Computed values

CoLa2GeO6 (space group R-3) by r2SCAN+U shifted to the HSE06 gap => refractive index at long wavelengths 2.08, electronic permittivity 4.33, refractive index at 589 nm 2.12, birefringence at long wavelengths 0.050, birefringence at 589 nm 0.053, Abbe number 39
CoV2B2 (space group P4/mbm) by r²SCAN => field gradient Vzz (V) 1.67 ×10²¹ V/m², field gradient's asymmetry (V) 0.95, quadrupole coupling size (V) 2.10 MHz, highest NQR line (V) 0.407 MHz, field gradient Vzz (Co) 1.96 ×10²¹ V/m², field gradient's asymmetry (Co) 0.00